First-principles data

| formula | symmetry | case | theory | remark | isotropic part of the ¹⁷O hyperfine tensor [MHz] | ¹⁷O anisotropic HFCC A_aniso (A∥ = A_iso + 2A_aniso) [MHz] |
|---|---|---|---|---|---|---|
| monoclinic HfO2 | P21/c | Ta on Hf's site next to interstitial N, charge +1, spin 1/2, about C1 symmetry, nucleus: O with 4 Hf at 2.13 to 2.29 Å, 2.79 Å from the atom with the most spin | r2SCAN on HSE06 geometries | this charge is never the stable one; in a test radical the isotropic part was over 25% off the all-electron value | -6.25 | -2.37 |